Sn13Co2 (space group No. 2)
functional: PBEsol+DMFT at 600 K with a fixed double counting
magnetic-ion character at the poorer band edge in DMFT, set to 0 if gapless or if a wide band determines the gap: 0.00 %

Ti5As3 (space group No. 193), double counting: fixed, bands: r2scan, kelvin: 600
functional: r²SCAN+DMFT at 600 K with a fixed double counting
magnetic-ion character at the poorer band edge in DMFT, set to 0 if gapless or if a wide band determines the gap: 0.00 %